Relaxed structures from a DFT study of tricarbonyl(2,3-dimethylbutadiene)ruthenium adsorbed on Si(100)-(2×1), with one H on each dimer atom

They can include metastable forms and reference structures, such as a clean host or a free molecule. Learned potentials proposed many of the starting structures, and made any amorphous part.

A slab (C9H34O3RuSi56), relaxed in r2SCAN+rVV10 with the first 32 atoms held:
103
Lattice="10.8715 0 0 0 10.8715 0 0 0 31" pbc="T T F"
H 0.806 0.806 5.006
H 6.239 0.804 5
H 1.912 1.912 5.006
H 7.35 1.914 5
H 3.524 3.524 5.006
H 8.957 3.522 5
H 4.63 4.63 5.006
H 10.068 4.632 5
H 0.804 6.239 5
H 6.242 6.242 5.006
H 7.348 7.348 5.006
H 1.914 7.35 5
H 3.522 8.957 5
H 8.959 8.959 5.006
H 4.632 10.068 5
H 10.066 10.066 5.006
Si 0 0 5.928
Si 5.436 0 5.928
Si 2.718 2.718 5.928
Si 8.154 2.718 5.928
Si 0 5.436 5.928
Si 5.436 5.436 5.928
Si 2.718 8.154 5.928
Si 8.154 8.154 5.928
Si 4.077 1.359 7.287
Si 9.513 1.359 7.287
Si 1.359 4.077 7.287
Si 6.795 4.077 7.287
Si 4.077 6.795 7.287
Si 9.513 6.795 7.287
Si 1.359 9.513 7.287
Si 6.795 9.513 7.287
Si 8.132 0.022 8.645
Si 5.458 2.696 8.643
Si 10.849 2.741 8.644
Si 8.178 5.413 8.642
Si 2.693 5.461 8.644
Si 0.024 8.13 8.644
Si 5.413 8.177 8.644
Si 2.741 10.848 8.642
Si 1.358 1.356 9.916
Si 4.076 4.079 9.917
Si 6.799 6.796 9.916
Si 9.516 9.511 9.921
Si 6.795 1.36 10.082
Si 9.515 4.08 10.083
Si 1.359 6.797 10.088
Si 4.074 9.511 10.084
Si 2.714 2.718 11.227
Si 5.437 5.441 11.229
Si 8.159 8.15 11.237
Si 0.005 10.868 11.238
Si 8.156 2.72 11.479
Si 10.87 5.441 11.489
Si 2.715 8.157 11.492
Si 5.435 10.87 11.479
Si 9.589 1.285 12.72
Si 3.997 1.432 12.715
Si 1.43 3.998 12.721
Si 6.723 4.157 12.716
Si 4.158 6.725 12.724
Si 9.437 6.87 12.741
Si 6.871 9.437 12.719
Si 1.284 9.591 12.742
Si 2.21 0.519 13.948
Si 0.505 2.211 13.941
Si 4.935 3.219 13.923
Si 3.235 4.919 13.914
Si 7.64 5.943 13.948
Si 5.949 7.648 13.941
Si 8.653 10.373 13.938
Si 10.354 8.672 13.951
H 0.126 2.564 15.339
H 5.308 2.845 15.323
H 2.864 5.287 15.31
H 5.602 8.031 15.34
H 8.273 10.752 15.333
H 2.589 0.186 15.351
H 7.978 5.564 15.35
H 10.709 8.316 15.357
O 2.882 8.342 15.757
O 10.694 5.285 15.893
C 2.435 7.688 16.588
C 0.513 5.772 16.67
H 3.222 3.484 16.849
H 4.719 4.944 16.799
H 5.267 6.492 17.456
H 1.705 2.974 17.6
C 4.877 5.508 17.718
C 2.703 3.366 17.799
Ru 1.708 6.551 17.936
H 5.651 4.993 18.294
H 3.241 2.609 18.379
C 2.623 4.636 18.592
C 3.638 5.637 18.552
C 0.516 7.791 18.775
H 4.085 7.643 19.183
H 0.64 4.241 19.321
C 3.392 6.822 19.33
O 10.688 8.52 19.313
C 1.474 4.928 19.407
H 3.016 6.738 20.342
H 1.604 5.34 20.4

A slab (C9H34O3RuSi56), relaxed in r2SCAN+rVV10 with the first 32 atoms held:
103
Lattice="10.8715 0 0 0 10.8715 0 0 0 31" pbc="T T F"
H 0.806 0.806 5.006
H 6.239 0.804 5
H 1.912 1.912 5.006
H 7.35 1.914 5
H 3.524 3.524 5.006
H 8.957 3.522 5
H 4.63 4.63 5.006
H 10.068 4.632 5
H 0.804 6.239 5
H 6.242 6.242 5.006
H 7.348 7.348 5.006
H 1.914 7.35 5
H 3.522 8.957 5
H 8.959 8.959 5.006
H 4.632 10.068 5
H 10.066 10.066 5.006
Si 0 0 5.928
Si 5.436 0 5.928
Si 2.718 2.718 5.928
Si 8.154 2.718 5.928
Si 0 5.436 5.928
Si 5.436 5.436 5.928
Si 2.718 8.154 5.928
Si 8.154 8.154 5.928
Si 4.077 1.359 7.287
Si 9.513 1.359 7.287
Si 1.359 4.077 7.287
Si 6.795 4.077 7.287
Si 4.077 6.795 7.287
Si 9.513 6.795 7.287
Si 1.359 9.513 7.287
Si 6.795 9.513 7.287
Si 8.129 0.024 8.643
Si 5.458 2.694 8.644
Si 10.85 2.74 8.645
Si 8.177 5.413 8.644
Si 2.696 5.459 8.642
Si 0.024 8.13 8.643
Si 5.412 8.178 8.644
Si 2.743 10.849 8.645
Si 1.362 1.36 9.921
Si 4.076 4.078 9.918
Si 6.794 6.796 9.918
Si 9.51 9.512 9.914
Si 6.792 1.356 10.085
Si 9.512 4.075 10.084
Si 1.362 6.795 10.082
Si 4.081 9.516 10.087
Si 2.721 2.721 11.239
Si 5.436 5.436 11.232
Si 8.149 8.159 11.234
Si 10.87 10.869 11.227
Si 5.438 0 11.498
Si 8.15 2.714 11.482
Si 0.003 5.434 11.48
Si 2.723 8.153 11.483
Si 9.588 1.279 12.718
Si 4.003 1.442 12.735
Si 1.435 4.006 12.729
Si 6.715 4.148 12.723
Si 4.157 6.719 12.727
Si 9.437 6.867 12.712
Si 6.875 9.437 12.741
Si 1.283 9.586 12.718
Si 2.196 0.517 13.923
Si 0.495 2.217 13.939
Si 7.656 5.932 13.934
Si 5.956 7.633 13.943
Si 10.364 8.653 13.931
Si 8.673 10.363 13.95
Si 4.925 3.236 13.956
Si 3.222 4.939 13.951
H 2.558 0.145 15.32
H 0.109 2.579 15.335
H 2.845 5.334 15.339
H 8.037 5.557 15.329
H 5.599 7.979 15.35
H 10.729 8.258 15.324
H 5.313 2.88 15.352
H 8.335 10.739 15.353
O 5.537 10.8 15.71
H 2.148 8.841 16.128
H 3.626 7.981 16.585
C 4.918 0.088 16.663
H 0.73 10.291 16.713
C 2.664 8.344 16.949
O 2.598 2.894 17.066
H 2.071 7.467 17.229
C 3.086 1.947 17.493
C 0.619 10.437 17.787
H 0.252 0.577 17.963
C 2.851 9.222 18.149
H 10.72 9.742 18.136
Ru 3.835 0.345 18.211
C 1.89 10.199 18.546
H 4.841 8.518 18.553
C 4.048 9.148 18.942
C 5.135 1.103 19.394
C 2.227 0.116 19.7
H 1.573 0.954 19.916
H 3.985 9.16 20.023
O 5.9 1.521 20.136
H 2.635 10.51 20.582
